Simulation summary

## C3 Ta2 Zr2 (C2/m), +1.5% shear strain between [001] and [010]
r²SCAN results
electronic DOS in a window of about ±0.2 eV centered on the Fermi energy: 0.281 states/eV per atom
E_strain: 1.598 meV/atom
shearing stress (τ): 2.487 GPa

## Re3 Sb2 V3 (R32)
SevenNet-l3i5 (machine-learned potential) results
V/N: 15.4 Å^3/atom

## Au4 V1 (C2/m), +2% biaxial strain in the (100) plane
r²SCAN results
longest V–neighbour distance in the first coordination sphere: 2.917 angstrom
strain component in the direction normal to (100): -2.569 %

## ordered Ta4CoAl0.5Ga0.5 (P422), -3% biaxial strain in the (001) plane
HISS results
V/N: 15.5 Å^3/atom

## Ca7 In3 O2 (Cmmm)
r²SCAN results
unit-cell edge length a: 4.814 angstrom
lattice parameter b: 23.93 angstrom
c-axis length: 4.938 angstrom
theoretical density: 3.836 g/cm3
average distance from each atom to its closest neighbor: 2.610 angstrom
shortest center-to-vertex distance in the O coordination polyhedron: 2.340 angstrom

## Ga2 La1 Pt1 (Cmmm), -3% biaxial strain in the (010) plane
PBEsol results
V/N: 20.0 Å^3/atom

## FeRhPd2 (P4/mmm)
PET-OMat-S (machine-learned potential) results
lowest optical phonon frequency at Γ (imaginary shown as negative): 133.8 cm-1

## Cr1 Se6 Zr3 (R-3)
PET-OMat-S (machine-learned potential) results
V/N: 22.4 Å^3/atom